orthorhombic GaHfNbO6 in Pna2_1, No. 33 by Meep, on r2SCAN with the gap of HSE06 → wire-grid polarisation extinction ratio for 193 nm light 37.4 dB, wire-grid polarizer transmittance at 193 nm 21 %
trigonal Cd2Te3I2Br2 in P-3m1, No. 164 by Meep, on r2SCAN+D4 with the gap of HSE06 → wire-grid polarisation extinction ratio for 193 nm light 32.6 dB, wire-grid polarizer transmittance at 193 nm 28 %
triclinic Ga2Al3SeI9 in P1, No. 1 by Meep, on r2SCAN with the gap of HSE06 → wire-grid polarisation extinction ratio for 193 nm light 49.3 dB, wire-grid polarizer transmittance at 193 nm 27 %
In4BiTe2 in I41/amd by Meep, on r2SCAN+rVV10 → wire-grid polarisation extinction ratio for 193 nm light 7.7 dB, wire-grid polarizer transmittance at 193 nm 24 %
tetragonal Ba2Zn in I4/mmm, No. 139 by Meep, on r2SCAN → wire-grid polarisation extinction ratio for 193 nm light -3.6 dB, wire-grid polarizer transmittance at 193 nm 9 %
rhombohedral CaY2ReIrH12 in R3m, No. 160, gap: HSE06, wavelength: 193, period: 100, width: 30, height: 150 by Meep, on r2SCAN with the gap of HSE06 → wire-grid polarisation extinction ratio for 193 nm light 39.6 dB, wire-grid polarizer transmittance at 193 nm 16 %
clinocervantite (antimony(III,V) oxide) by Meep, on r2SCAN+rVV10 with the gap of HSE06 → wire-grid polarisation extinction ratio for 193 nm light 29.4 dB, wire-grid polarizer transmittance at 193 nm 25 %
rhombohedral Mg3AlN3 in R3m, No. 160 by Meep, on r2SCAN with the gap of HSE06 → wire-grid polarisation extinction ratio for 193 nm light 38.2 dB, wire-grid polarizer transmittance at 193 nm 27 %